Calculated properties

Ta4Au in Fmmm, (010) surface, 9.0 Å film by BEEF-vdW -> density of states N(E) averaged over approximately EF ± 0.2 eV 0.842 states/eV per atom
gallium orthotantalate in C2/m, (001) surface, thickness t = 6.4 Å by HSE -> surface energy per unit area 0.42 J m-2
GeLa2SiZn6 in Amm2 by MACE-MPA-0 (machine-learned potential) -> transverse sound velocity vt of the polycrystalline aggregate 2.552 km/s, Debye temperature derived from elastic moduli 313.4 K
RbScS2 in R-3m, (11-20) surface, 7.6 Å film by GGA-PBEsol -> E_vac − E_CBM 2.41 eV
As2PdY in C2/m, gold atom occupying a palladium lattice site (AuPd), substituted fraction x = 1/8 by v2-sregTM (remark: doubtful: the cells may differ in a second way, such as a distortion that only some of them made, so their differences needn't come from the stated change) -> density of states N(E) averaged over approximately EF ± 0.4 eV 0.596 states/eV per atom
Cu2Ga2MgSc in P-3m1, (11-20) surface, thickness t = 4.2 Å by r²SCAN+D3(BJ) -> surface energy per unit area 1.62 J m-2
Ag2GeSr2 in C2/c by GGA-PBEsol -> volume per atom 25.0 Å³/atom
L21 AlFe2Ti, (110) surface, thickness t = 4.1 Å by GGA-PBEsol (remark: doubtful) -> density of states N(E) averaged over approximately EF ± 0.2 eV 1.119 states/eV per atom, spin polarization ratio near the Fermi energy -60.03 %, highest spin moment of any atom 1.506 Bohr magnetons